| formula | space group | method | result |
|---|---|---|---|
| Mn2FeV3(PO4)6 | P1 | r²SCAN+U | iron electric field gradient (V$_{zz}$) 1.52 ×10²¹ V/m²; asymmetry parameter η of the Fe EFG tensor 0.21 |
| HfRh$_2$Si | Cmcm, orthorhombic | r2SCAN | rhodium electric field gradient (V$_{zz}$) 8.03 ×10²¹ V/m²; asymmetry parameter η of the Rh EFG tensor 0.32; hafnium electric field gradient (V$_{zz}$) -8.25 ×10²¹ V/m²; asymmetry parameter η of the Hf EFG tensor 0.24; Hf quadrupolar coupling magnitude 673 MHz; max. NQR freq. (Hf) 143 MHz |